Crystal & Space group & Theory & E$_{form}$ [eV per atom] \\
\hline
monoclinic Cu$_7$Ag & C2/m & r2SCAN meta-GGA & 0.1 \\
monoclinic NaTlHgCl$_4$ & P2$_1$/m & r2SCAN+rVV10 & -1.3 \\